[r2SCAN-L] Bi5GeS4 [I4/m]: average DOS within approximately ±0.2 eV of the Fermi level = 0.564 states/eV per atom
[hybrid DFT (HSE06)] Mn4CoPtNi4 [P4/m], (001) biaxial strain, ε = +2% (remark: not the ground state): average DOS within approximately ±0.2 eV of the Fermi level = 0.314 states/eV per atom, spin polarization near E_F = -27.47 %, largest on-site spin moment = 3.937 μ_B
[hybrid DFT (HSE06)] CaVCrB6 [Imm2], (001) biaxial strain, ε = -0.8%: average DOS within approximately ±0.2 eV of the Fermi level = 0.285 states/eV per atom, strain energy per atom = 1.713 meV atom⁻¹, mean in-plane stress (negative in compression) = -3.789 GPa
[DFT (r2SCAN)] Zr6CuSn [Pm-3], -1% uniaxial deformation along [111]: average DOS within approximately ±0.2 eV of the Fermi level = 0.677 states/eV per atom, strain energy per atom = 0.824 meV atom⁻¹, uniaxial stress (+ tensile, − compressive) = -1.219 GPa